Simulation summary

At the PBEsol level, InGaPSb in P3m1, no. 156 ((0001)-plane biaxial strain: -2%) shows an atomic volume of 26.2 Å³/atom.
At the GFN1-xTB (tight binding) level, W2Mo2S7Se in Pm, no. 6 ((001)-plane biaxial strain: -2.4%) (remark: doubtful: it relaxed to a cell whose proportions differ from the given one's by over 8%) shows an atomic volume of 16.8 Å³/atom.
According to PBEsol, Al2NP in P3m1, no. 156 has an elastic stiffness c44 of 49.00 GPa, a polycrystalline Poisson's ratio ν (Hill average) of 0.294, a theoretical Vickers hardness (H_v, empirical model) of 8.449 GPa, a longitudinal sound speed in the polycrystalline material of 8.345 km s⁻¹, a polycrystalline transverse sound velocity of 4.509 km s⁻¹ and a θ_D from the mean sound velocity of 608.5 K.
According to LDA, CuFeV4O12 in P-1, no. 2 has a longest O bond length in the first coordination shell of 2.004 Å.
At the LDA level, LiSbO2 in P3m1, no. 156 (at 2 GPa) (remark: doubtful) shows a directional harmonic mean hole mass ⟨1/m_h*⟩⁻¹ of 0.123 mₑ.
At the B3LYP level, Cd2SnGeO6 in R3, no. 146 (at 8 GPa) shows a calculated E_gap of 3.03 eV.
According to SevenNet-l3i5 (machine-learned potential), Ta2Al3C4 in P63/mmc, no. 194 has a min. optical phonon freq. at Γ (imag. as negative) of -142.6 cm^-1.
According to PBE+D3(BJ), Cs2Zn3N2Te in P6/mmm, no. 191 has an atomic volume of 29.7 Å³/atom.
At the SevenNet-0 (machine-learned potential) level, Ni2SiGe in Pmc21, no. 26 shows an atomic volume of 12.9 Å³/atom.
According to HSE06, B5AlN6 in R3, no. 146 has a calculated E_g (direct) of 7.037 eV.
At the PBE level, a two-dimensional structure of Mn2SbPSe6 (remark: not the ground state) shows a density of states N(E) averaged over approximately E_F ± 0.2 eV of 0.348 states/eV per atom, a spin polarisation in the vicinity of the Fermi level of 71.09 % and a maximum atom-resolved spin moment of 3.685 μ_B.
At the PET-OMat-S (machine-learned potential) level, VPtSi in F-43m, no. 216 shows a polycrystalline shear modulus in the Voigt-Reuss-Hill approximation of 32.88 GPa, a Hill-averaged Young's modulus of 92.61 GPa, an elastic stiffness c11 of 188.8 GPa, an elastic stiffness c12 of 158.3 GPa and an elastic stiffness c44 of 54.68 GPa.
According to PET-OMat-S (machine-learned potential), TaNb2TiCo8 in P3m1, no. 156 ([0001] axis strained uniaxially by +1.5%) has an energy relative to the unstrained structure of 2.404 meV atom⁻¹ and a uniaxial stress σ (positive in tension) of 3.979 GPa.
According to PBE, MoTi2Cr2N5 in R3m, no. 160 has a net spin moment of 0.45 μB per atom.
According to LAK, Mo2RuCu in P4mm, no. 99 (at the lattice parameters of Ti2RuCu) has a density of states N(E) averaged over approximately E_F ± 0.2 eV of 0.897 states/eV per atom and a mean carrier speed at the Fermi energy of 2.785 10⁵ m/s.
According to PBEsol, SrCaCd4Bi4 in P2/m, no. 10 ((001) in-plane biaxial strain of +3%, no out-of-plane cell relaxation) has an energy relative to the unstrained structure of 12.77 meV atom⁻¹ and a half-trace of the in-plane stress tensor (compression negative) of 2.253 GPa.
According to PET-OMat-S (machine-learned potential), InGa3Sb2As2 in Amm2, no. 38 has an atomic volume of 28.4 Å³/atom.
According to PBE, Ga2AlN3 in P3m1, no. 156 ((10-10)-plane biaxial strain: +2.4%) has an atomic volume of 11.8 Å³/atom.
According to HSE06, MgSiN2 in P3m1, no. 156 ((0001)-plane biaxial strain: +1.5%) has a calculated E_gap of 2.56 eV. In experiments on unstrained MgSiN2 (Pna21), the band gap is 5.6 eV (X-ray emission and absorption).
According to PBEsol, ZrSnSe4 in I-4, no. 82 has a lattice parameter along the a axis of 5.754 Å, a length of lattice vector c of 10.92 Å, a theoretical density of 4.831 g/cm3, an average nearest-neighbor distance ⟨d_NN⟩ of 2.537 Å, a shortest center-to-vertex distance in the Sn coordination polyhedron of 2.553 Å and a longest Sn bond length in the first coordination shell of 2.553 Å.
According to PBE, CdSnSTe in R3m, no. 160 (remark: doubtful: the gap is so narrow that the bands may be inverted) has an electron effective mass of 0.17 mₑ.
According to MACE-MPA-0+D3(BJ) (machine-learned potential), Ce3HfO8 in C2/m, no. 12 has a polycrystalline shear modulus in the Voigt-Reuss-Hill approximation of 66.44 GPa, a Hill-averaged Young's modulus of 179.2 GPa, a polycrystalline Poisson's ratio ν (Hill average) of 0.349, a longitudinal sound speed in the polycrystalline material of 6.007 km s⁻¹, a polycrystalline transverse sound velocity of 2.895 km s⁻¹ and a θ_D from the mean sound velocity of 415.4 K.
According to PBE, BaSrTi2O6 in P4/mmm, no. 123 ((110) in-plane biaxial strain of -3%, no out-of-plane cell relaxation) has a directional harmonic mean hole mass ⟨1/m_h*⟩⁻¹ of 1.134 mₑ, an energy relative to the unstrained structure of 32.26 meV atom⁻¹ and a half-trace of the in-plane stress tensor (compression negative) of -14.21 GPa.
At the PBE level, LiAsO2 in R-3m, no. 166 shows a directional harmonic mean hole mass ⟨1/m_h*⟩⁻¹ of 1.017 mₑ, a polycrystalline shear modulus in the Voigt-Reuss-Hill approximation of 45.12 GPa, a Hill-averaged Young's modulus of 117.1 GPa, an elastic stiffness c11 of 206.2 GPa and an elastic stiffness c12 of 75.18 GPa.